Simulation summary

We ran r2SCAN+U on WO2 in P42/mnm and found that its formation energy is -1.99 eV/atom. Experiment gives WO2 (P21/c) a formation enthalpy of -590 kJ/mol (298 K).
When NaMn2O4 in P21 is calculated with r2SCAN+U, the largest atomic moment is 3.14 μB, the magnetisation is 0.00 T and the lead of parallel spins over the best other order is -40 meV per magnetic atom.
We ran r²SCAN on YTh2SiN5 in #116 and found that its density is 8.87 g/cm³, its energy above competing phases is -25 meV/atom and its cohesive energy is 6.72 eV/atom.
We ran r²SCAN on NbN in #216 and found that its density is 7.61 g/cm³, its cohesive energy is 6.76 eV/atom and its states at Fermi level is 0.416 per eV per atom. Experiment gives NbN (NaCl type, Fm-3m) a cohesive energy of 7.405 eV per atom. Experiment gives NbN (δ, cubic, Fm-3m) a density of 8.3 g/cm³.